* orthorhombic Li$_{2}$AgI$_{3}$ [Cmc2$_{1}$, no. 36]: WC (remark: doubtful: it includes the strain energy of another functional's geometry) formation energy -1.02 eV/atom
* alpha-P3N5 [C2/c], Si substituting for N (site 3 of 3), 1 in 30: HSE calculated widest gap near the Fermi level 2.328 eV, calculated gap between filled and empty levels 2.018 eV, net spin moment of the cell 1 μB, largest spin moment on one atom 0.275 μB [measured: P3N5 (amorphous): optical gap = 5.1 eV (film, approximate value)]
* monoclinic In$_{3}$Al$_{2}$P$_{3}$Sb$_{2}$ [Cm, no. 8]: HSEsol calculated band gap 1.12 eV
* rhombohedral AgInSeTe (11$\bar{2}$0) surface [R3m, no. 160], d$_{slab}$ = 8.9 Å: r²SCAN mean distance to the nearest neighbour 2.661 Å, distance between the film's outermost nuclei 8.221 Å, shortest distance between two atoms 2.580 Å
* tetragonal LaRhSn$_{3}$ [I4mm, no. 107], neutral B in an interstitial position (B$_\text{i}$), supercell of 25 atoms: GAM density of states within about 0.4 eV of the Fermi level 0.589 states/eV per atom
* trigonal PtSeTe [P3m1, no. 156], neutral Pt vacancy (V$_\text{Pt}$) (site 3 of 5), supercell of 45 atoms: HSE06+D3(BJ) density of states within about 0.4 eV of the Fermi level 0.280 states/eV per atom
* monoclinic TaPtSe$_{3}$Te [Cm, no. 8]: HSE06+D3(BJ) (remark: doubtful: it includes the strain energy of another functional's geometry) formation energy -0.49 eV/atom
* tetragonal Y$_{2}$CuGa (110) surface [P4/mmm, no. 123], d$_{slab}$ = 4.9 Å: r²SCAN+SOC surface energy 1.14 J/m2
* triclinic MgPb$_{3}$S$_{3}$Se [P1, no. 1], neutral Mg vacancy (V$_\text{Mg}$), 32-atom supercell, referenced to the pure elements: AM05 (remark: doubtful: it includes the strain energy of another functional's geometry) formation energy 3.87 eV
* rhombohedral Ti$_{2}$Mo$_{3}$ [R$\bar{3}$m, no. 166]: BEEF-vdW calculated band gap 0.00 eV
* TaMo3S7Te [P3m1], neutral Mo interstitial, 36-atom cell, from the pure elements: HSE (remark: doubtful: it includes the strain energy of another functional's geometry) formation energy 2.69 eV
* orthorhombic Pd$_{2}$B [Pnnm, no. 58], Ti substituting for Pd (Ti$_\text{Pd}$), 1 in every 16 substituted: HSE substitution energy 0.46 eV
* tetragonal Ir$_{2}$Ni$_{5}$Pt$_{7}$Ag$_{2}$ [I$\bar{4}$2m, no. 121]: HSE03 (remark: doubtful) magnetic moment 0.63 μB/atom
* Y3PdAg2 [P4/mmm], Au substituting for Pd, 1 in 4: GGA-PBEsol density of states within about 0.4 eV of the Fermi level 0.763 states/eV per atom
* β-Y$_{2}$Si$_{2}$O$_{7}$ [C2/m, no. 12], Ru substituting for Si (Ru$_\text{Si}$), 1 in every 6 substituted: HSE substitution energy 7.76 eV
* monoclinic GaAl$_{7}$P$_{3}$As$_{5}$ [Pm, no. 6], neutral Al vacancy (V$_\text{Al}$) (site 7 of 7), 32-atom supercell, referenced to the pure elements: HSE (remark: doubtful: it includes the strain energy of another functional's geometry) formation energy 5.29 eV
* orthorhombic BaLuAuTe$_{3}$ [Cmcm, no. 63]: r²SCAN0 volume 31.5 Å³/atom
* monoclinic SnTiO$_{3}$ [P2$_{1}$/m, no. 11]: GGA-PBEsol lowest optical phonon at the zone centre (negative if imaginary) 47.51 cm⁻¹
* TiNi4Al5 [P4/mmm], (110) surface, 8.0 Å film: HSE calculated band gap 0.00 eV
* triclinic Hf$_{5}$Ga$_{2}$C$_{3}$ [P$\bar{1}$, no. 2], neutral Hf vacancy (V$_\text{Hf}$) (site 3 of 3), 30-atom supercell, referenced to the pure elements: GGA-PBEsol formation energy 5.72 eV
* tetragonal UBiTe (100) surface [P4/nmm, no. 129], d$_{slab}$ = 10.9 Å: GGA-PBEsol mean distance to the nearest neighbour 3.082 Å, distance between the film's outermost nuclei 9.211 Å, shortest distance between two atoms 2.991 Å
* stetindite (CeSiO$_{4}$), (110) surface, d$_{slab}$ = 4.9 Å: r²SCAN ionization potential 7.56 eV
* hexagonal BaO (10$\bar{1}$0) surface [P6$_{3}$/mmc, no. 194], d$_{slab}$ = 7.8 Å: r²SCAN calculated band gap 2.08 eV [measured: bulk BaO (NaCl structure, Fm-3m): band gap = 3.98 eV (2 K, direct, at X)]
* cubic Co$_{2}$GaAl (110) surface [Fm$\bar{3}$m, no. 225], d$_{slab}$ = 6.0 Å: GGA-PBEsol work function 4.91 eV
* cubic Tl$_{3}$TaS$_{4}$ [I$\bar{4}$3m, no. 217], Mo substituting for Ta (Mo$_\text{Ta}$), 1 in every 4 substituted: GGA-PBEsol net spin moment of the cell 0.997 μB, largest spin moment on one atom 0.590 μB
* monoclinic BaScAgSe$_{3}$ [P2$_{1}$/m, no. 11]: HSE calculated band gap 1.48 eV
* tetragonal SrCa$_{2}$Ga$_{2}$ [P4/mbm, no. 127], neutral Ca-on-Sr antisite (Ca$_\text{Sr}$), supercell of 30 atoms: HSE density of states within about 0.4 eV of the Fermi level 0.574 states/eV per atom
* monoclinic Mo$_{4}$S$_{5}$Se$_{2}$Te [Pm, no. 6], two-dimensional structure, layer number N = 1: HSE06+D3 cleavage energy 0.34 J/m2
* monoclinic TaCoTe$_{2}$ [P2$_{1}$/c, no. 14]: rVV10 formation energy -0.24 eV/atom
* Hf2Zr2NbS10 [P-3m1]: HSEsol density of states within about 0.4 eV of the Fermi level 0.147 states/eV per atom
* cubic Mn$_{2}$CoZn (110) surface [F$\bar{4}$3m, no. 216], d$_{slab}$ = 6.0 Å: AM05 (remark: doubtful) work function 4.37 eV
* NaLuPo2 [R-3m], (11-20) surface, 4.4 Å film: GGA-PBEsol ionization potential 5.09 eV